{"compound": "low-density a-InGaZnO4 model with ρ = 5.24 g·cm⁻³", "system": "O atom (bonded to 1 In, 1 Ga and 1 Zn at 1.84 to 2.12 Å), quenched structure 1, no defects", "method": "r2SCAN with semicore states", "remark": "such values missed their lab check; a learned potential made the glass; the sign means little, as η is near 1", "¹⁷O quadrupolar coupling constant C_Q [MHz]": 4.18}